First-principles data

rhombohedral platinum palladium germanide (PtPdGe4) in R-3m, no. 166, silver at the platinum position, 1 in 4 / r²SCAN / lattice constant a 4.272 Å / c 20.92 Å / average distance from the dopant site to its 8 nearest neighbors 2.677 Å / ΔV/V (per-atom volumes) 1.414 %